DFT results

r²SCAN gives TiNb<sub>6</sub>In<sub>2</sub> (C2/m) a principal EFG component V<sub>zz</sub> at the Ti site of 5.80 ×10²¹ V/m², a titanium electric field gradient (EFG) asymmetry parameter of 0.73, a modulus of the titanium nuclear quadrupole coupling e²Qq/h of 34.6 MHz, a highest nuclear quadrupole resonance frequency of titanium of 7.00 MHz, a principal EFG component V<sub>zz</sub> at the In site of 7.54 ×10²¹ V/m² and an indium electric field gradient (EFG) asymmetry parameter of 0.07.
r²SCAN predicts that La2TaVN5 (P21) has a total magnetic moment per atom of 0.00 μB/atom.
r²SCAN gives Ti<sub>5</sub>AlSb<sub>3</sub> (P6<sub>3</sub>/mcm) a Ti-3d N(E<sub>F</sub>) per eV per Ti atom of 0.91, an Al-3p N(E<sub>F</sub>) per eV per Al atom of 0.11, a Sb-5s N(E<sub>F</sub>) per eV per Sb atom of 0.009 and a Sb-5p N(E<sub>F</sub>) per eV per Sb atom of 0.078.
r²SCAN predicts that Ba<sub>2</sub>WO<sub>3</sub>F<sub>4</sub> (Cc) has a number of electrons in occupied 2p states per F atom of 5.8 and a DOS-weighted average of E − E<sub>VBM</sub> over occupied F 2p states of -1.56 eV.
r²SCAN gives LaZnZr<sub>2</sub>N<sub>4</sub> (Cmcm) a ΔE<sub>f</sub> of -1.47 eV atom⁻¹.
r²SCAN+U predicts that MgGaMoO<sub>4</sub> (Imma) has an electron effective mass m<sub>n</sub>* (density of states) of 0.46 m_e, a conduction-band effective DOS at 300 K of 7.8e+18 cm^-3, a ΔE to next CB (same spin) of 0.94 eV, an effective hole mass of 5.2 m_e, a valence-band density-of-states effective mass of 7.7 m_e and a valence band effective density of states N<sub>v</sub> at 300 K of 5.3e+20 cm^-3.
r²SCAN gives LaMnAs<sub>2</sub> (P4/nmm) a resistivity–mean free path product along the worst axis of 186 ×10⁻¹⁶ Ω m².
r²SCAN predicts that NiTeSe<sub>2</sub> (R-3m) has a bare Drude plasma energy of 4.01 eV, a minimum unscreened ħω_p over polarizations of 2.11 eV, a lowest plasmon frequency of 19.53 eV, a plasmonic figure of merit −ε′/ε″ at 633 nm of 0.36, a fraction of incident sunlight absorbed by an opaque specimen of 35 % and a visible light transmittance of a 10 nm film of 31 %.
r²SCAN gives BaCu2Ge3O9·H2O (Cmcm) a K/G of 2.00, a longitudinal wave velocity of 5.61 km s⁻¹, a speed of sound (transverse waves) of 3.07 km s⁻¹, an average elastic wave velocity v<sub>m</sub> of 3.43 km s⁻¹, a Debye temperature θ<sub>D</sub> of 450 K and an amorphous limit of the lattice thermal conductivity of 1.3 W m-1 K-1.
r²SCAN+U predicts that NaAgPuI<sub>6</sub> (P312) has a ΔE<sub>f</sub> of -0.99 eV atom⁻¹.
r²SCAN gives Rb<sub>4</sub>Mg<sub>3</sub>H<sub>10</sub> (Cmce) an elastic stiffness C11 of 48.6 GPa, an elastic stiffness C12 of 10.7 GPa, an elastic stiffness C13 of 8.7 GPa, an elastic stiffness C22 of 42.5 GPa, an elastic stiffness C23 of 13.3 GPa and an elastic stiffness C33 of 44.3 GPa.
r²SCAN+rVV10 gives Bi<sub>2</sub>AlTe<sub>2</sub>BrCl<sub>4</sub> (C2/c) a number of electrons in occupied 6s states per Bi atom of 1.9, a DOS-weighted average of E − E<sub>VBM</sub> over occupied Bi 6s states of -10.32 eV, a number of electrons in occupied 6p states per Bi atom of 2.4, a number of electrons in occupied 3p states per Al atom of 1.5, a number of electrons in occupied 5s states per Te atom of 1.9 and a DOS-weighted average of E − E<sub>VBM</sub> over occupied Te 5s states of -10.26 eV.